When a free-standing Hf0.5Zr0.5O2 slab (parent phase: tetragonal P42/nmc, orientation: (100), cation layers: 8) (indexed on a 3.6 × 3.6 × 5.2 Å cell, Hf and Zr in alternate planes, at +3% biaxial strain, bare) is calculated with r2SCAN+rVV10 (remark: not checked against measurements; it may have no barrier to the lower form; only metastable), the surface stress f along the 5.34 Å cell axis (f > 0 for tension) is 1.05 N/m, the transverse surface stress (90° to the 5.34 Å cell axis, tensile > 0) is 0.63 N/m and the absolute off-diagonal component of the surface stress tensor, with one axis along the 5.34 Å cell edge is 0.74 N/m.